DFT results

compound & case & method & remark & result \\
\hline
C at the symmetric (11-22)[1-100] tilt GB in Ru (hcp) & interstitially segregated, 1.06 solute atoms per square nanometre & r²SCAN & - & d_min(C-Ru) 2.06 Å; Bader charge of the C solute -0.85 e; normal expansion relative to the clean grain boundary 0.04 Å \\
CsCl-type RuAl Σ75 (3 -4 0)/(2 -11 10) asymmetric grain boundary (52.2°) decorated with C interstitials & site 40 of 125, sorted from most to least stable with an ML potential, 0.75 solute atoms nm⁻² & r²SCAN & the solute changed the boundary's structure & d_min(C-Ru) 1.92 Å; Bader charge of the C solute -0.95 e; V_Voronoi(C solute) 9.8 Å3 \\